Calculations on the reaction O-H* + SnEt4 → O-SnEt3* + C2H6 (first ligand exchange) on α-cristobalite SiO₂(101) at a hydroxyl coverage of 4.9 nm⁻² (one OH per silanol Si) (cell area 1.63 nm²) with r2SCAN+rVV10 (remark: not checked against measurements) yield an adsorption energy before reaction (negative if bound) of -0.70 eV, a reaction energy (from the separated reactants to the separated products) of -1.45 eV, a reaction energy (from the separated reactants to the separated products, at the best site found) of -1.51 eV, a reaction energy (from the separated reactants to the adsorbed products, before desorption) of -1.76 eV and a desorption energy of the gaseous product of 0.31 eV.